First-principles data

Task: estimate the r2SCAN+rVV10 result for CsPrHgSe3 (Cmcm) (remark: 4f moments left out).
Answer: net magnetic moment 0.0 μB per atom

Task: estimate the r2SCAN meta-GGA result for Ba₃ZnB₅O₁₀(PO₄) (BZBP) (Pmn2₁).
Answer: net magnetic moment 0.0 μB per atom

Q: What does HSE06 hybrid DFT give for orthorhombic calcium copper fluoride (Ca<sub>23</sub>CuF<sub>48</sub>) (Cmmm) (remark: the magnetic order is undecided)?
A: The net magnetic moment is 0.0 μB per atom.

Task: estimate the HSE06 hybrid DFT result for sulvanite-type Cu3TaS4 (P-43m).
Answer: net magnetic moment 0.0 μB per atom

Task: estimate the DFT (PBEsol) result for beta-NaFeO2-type ZnGeN<sub>2</sub>.
Answer: net magnetic moment 0.0 μB per atom

Task: estimate the r2SCAN+rVV10 result for tetragonal scandium zirconium silicide (ScZr<sub>2</sub>Si<sub>2</sub>) (P4/mbm) (remark: the magnetic order is undecided).
Answer: net magnetic moment 0.2 μB per atom

Task: estimate the r2SCAN meta-GGA result for monoclinic LaCO (C2/m).
Answer: net magnetic moment 0.0 μB per atom

Q: What does r2SCAN meta-GGA give for tetragonal Mn-Ni-Zn compound MnNi<sub>4</sub>Zn<sub>3</sub> (P4/mmm)?
A: The net magnetic moment is 0.6 μB per atom.

Q: What does r2SCAN meta-GGA give for orthorhombic strontium nickel antimonide (SrNi<sub>10</sub>Sb<sub>6</sub>) (Pnma)?
A: The net magnetic moment is 0.0 μB per atom.

Q: What does r2SCAN meta-GGA give for hexagonal lutetium platinum boride (LuPt<sub>2</sub>B) (P6<sub>2</sub>22)?
A: The net magnetic moment is 0.0 μB per atom.

Task: estimate the r2SCAN meta-GGA result for Zr2Ni3Rh3 (Pmmm).
Answer: net magnetic moment 0.2 μB per atom

Task: estimate the r2SCAN meta-GGA result for monoclinic Sr-Cu-Zn compound Sr<sub>3</sub>CuZn<sub>3</sub> (C2/m).
Answer: net magnetic moment 0.0 μB per atom